Calculated properties

TaRu (space group Cmcm, No. 63), constrained to the TaCu lattice by r2SCAN => density of states within about 0.2 eV of the Fermi level 0.988 states/eV per atom
ZnHF (space group Pmn21) by WC => onset of strong absorption (10 per μm) 3.075 eV, reflectance at 589 nm 16.46 %, refractive index at 589 nm 2.366, extinction coefficient at 589 nm 0.000, refractive index at 193 nm 1.751, extinction coefficient at 193 nm 0.869
ZrTiGe (space group P6̄2m, No. 189), 15 GPa by PBEsol => density of states within about 0.2 eV of the Fermi level 0.633 states/eV per atom
Hf₂CrSi₂ (space group C2/m, No. 12), ferromagnetic configuration by r2SCAN => density of states within about 0.4 eV of the Fermi level 0.521 states/eV per atom, spin polarisation near the Fermi level -1.51 %, largest spin moment on one atom 1.977 μB
FePt₄Zn (space group P4/mmm, No. 123), -3% (001) biaxial strain by HSE06 => density of states within about 0.2 eV of the Fermi level 0.332 states/eV per atom, spin polarisation near the Fermi level -17.75 %, largest spin moment on one atom 3.480 μB
TiSSe, freestanding sheet, uniaxial strain of +4% in the sheet plane, transverse to the shortest primitive vector, no Poisson relaxation by HSE06 => computed smallest direct gap 0.430 eV
PtCd7 (space group Fm-3m) by HSE06 (remark: doubtful: it includes the strain energy of another functional's geometry) => energy of formation -0.1 eV/atom
ZrNH (space group P4/nmm, No. 129) by r2SCAN => volume 12 Å³/atom